Formula & Symmetry & Functional & Remark & Result & lab value \\
\hline
Fe2(S2)(SO4)2·22H2O & P-1 & HSE & - & calculated smallest valence-to-conduction band separation at the same k-point 1.77 eV & - \\
Sr$_4$NiO$_5$ & Pmmn, no. 59 & r2SCAN+U & - & calculated smallest valence-to-conduction band separation at the same k-point 2.24 eV & - \\
SrYAlTiO$_6$ & P2$_1$, no. 4 & r²SCAN & - & calculated smallest valence-to-conduction band separation at the same k-point 3.70 eV & - \\
K$_2$CoO$_3$ & Cmce, no. 64 & HSE & - & calculated smallest valence-to-conduction band separation at the same k-point 3.12 eV & - \\
SiNBr & Pbca, no. 61 & rev-vdW-DF2 & - & calculated smallest valence-to-conduction band separation at the same k-point 4.15 eV & - \\
BaB4O7 & Pmn21 & HSE & - & calculated smallest valence-to-conduction band separation at the same k-point 9.10 eV & - \\
BaV$_2$F$_{12}$ & Fd$\bar{3}$, no. 203 & r2SCAN0 & - & calculated smallest valence-to-conduction band separation at the same k-point 6.47 eV; calculated density 1.47 g/cm³; decomposition energy (negative if stable) 50 meV/atom & - \\
Ba$_2$Ta$_4$Se$_3$S$_5$ & Pm, no. 6 & r2SCAN+rVV10 & - & calculated smallest valence-to-conduction band separation at the same k-point 0.94 eV & - \\
BaSnRuO$_5$ & P$\bar{6}$m2, no. 187 & r²SCAN & - & calculated smallest valence-to-conduction band separation at the same k-point 0.58 eV & - \\
SiSe$_2$ (silicon(IV) selenide) & Ibam, no. 72 & r²SCAN & - & calculated smallest valence-to-conduction band separation at the same k-point 2.43 eV & - \\
Rh$_2$WO$_6$ & P4$_2$/mnm, no. 136 & HSE & - & calculated smallest valence-to-conduction band separation at the same k-point 1.37 eV; calculated band gap including spin-orbit coupling 1.22 eV; calculated density 8.40 g/cm³; decomposition energy (negative if stable) -5 meV/atom & - \\
Cu$_2$SnO$_4$ & I4$_1$/amd, no. 141 & HSE & - & calculated smallest valence-to-conduction band separation at the same k-point 2.92 eV; calculated density 6.09 g/cm³; decomposition energy (negative if stable) 114 meV/atom & - \\
chalcopyrite CdSiAs2 & I-42d & HSE & - & calculated smallest valence-to-conduction band separation at the same k-point 1.43 eV; calculated density 5.03 g/cm³; decomposition energy (negative if stable) -42 meV/atom & band gap 1.55 eV (chalcopyrite, at Γ), density 5.12 g/cm³ (chalcopyrite, 298 K, X-ray) \\
CdTiN$_2$ & I4$_1$/amd, no. 141 & HSE & - & calculated smallest valence-to-conduction band separation at the same k-point 1.81 eV & - \\
ZrPS$_4$Cl & P$\bar{1}$, no. 2 & HSE & - & calculated smallest valence-to-conduction band separation at the same k-point 2.41 eV & - \\
TiTeF8 & P21/m & r2SCAN+rVV10 & - & calculated smallest valence-to-conduction band separation at the same k-point 3.67 eV & - \\
O3-type sodium cobalt oxide & - & HSE & - & calculated smallest valence-to-conduction band separation at the same k-point 4.23 eV & - \\
Sr3BiMnFeTa2O12 & Cc & HSE & - & calculated smallest valence-to-conduction band separation at the same k-point 2.16 eV & - \\
T′-neodymium copper oxide & I4/mmm, no. 139 & HSE & 4f levels left out & calculated smallest valence-to-conduction band separation at the same k-point 2.81 eV & - \\
FeTi(BO$_3$)$_2$ & P2/c, no. 13 & r2SCAN+U & - & calculated smallest valence-to-conduction band separation at the same k-point 1.13 eV & - \\
InTa$_3$N$_6$ & Cmcm, no. 63 & r²SCAN & - & calculated smallest valence-to-conduction band separation at the same k-point 1.02 eV & - \\
MgGaAl2ZrN5 & R3m & HSE & - & calculated smallest valence-to-conduction band separation at the same k-point 3.40 eV; calculated band gap including spin-orbit coupling 2.73 eV & - \\
Zn$_2$O(CN$_2$) & P$\bar{4}$m2, no. 115 & r2SCAN+rVV10 & - & calculated smallest valence-to-conduction band separation at the same k-point 0.66 eV & - \\
CoMnTiO$_4$ & Imma, no. 74 & r2SCAN+U & - & calculated smallest valence-to-conduction band separation at the same k-point 0.59 eV & - \\